Calculated properties

MACE-MPA-0 (machine-learned potential) run on IrCd2 (space group Fm-3m) finished: average volume per atom = 22.0 Å³ per atom